DFT results

We ran DFT-PBEsol on a freestanding sheet of CoAlCl₆ and found that its E_vac − E_VBM is 6.78 eV.